Simulation summary

bare Mo(110) versus amorphous SiO2 with 4.1 OH per nm², initial uptake of bis(ethylbenzene)molybdenum after the inhibitor pyridine (100 Pa; a full layer wherever it stays), precursor at 10 Pa; transition-state theory on optB88-vdW//r2SCAN+rVV10 (no better than guessing on published processes) (remark: r2SCAN+rVV10 missed its lab check on sticking probabilities; first steps on ideal surfaces, not a film's selectivity; one patch of a glass that a learned potential made; the limits are for a further step that takes 1 s or no time; the slab has a lower form; this approach missed its lab check on selectivity; uptake on Mo(110) may be too high; uptake on SiO2 is rough); lower limit of log_10[R_uptake(Mo(110))/R_uptake(SiO2)] at 150 °C: -16.5; lower limit of log_10[R_uptake(Mo(110))/R_uptake(SiO2)] at 250 °C: -12.5; lower limit of log_10[R_uptake(Mo(110))/R_uptake(SiO2)] at 350 °C: -10.6; upper end of the range of log10(rate on Mo(110) / rate on SiO2) for uptake at 150 °C: -13.4; upper end of the range of log10(rate on Mo(110) / rate on SiO2) for uptake at 250 °C: -8.3; upper end of the range of log10(rate on Mo(110) / rate on SiO2) for uptake at 350 °C: -4.7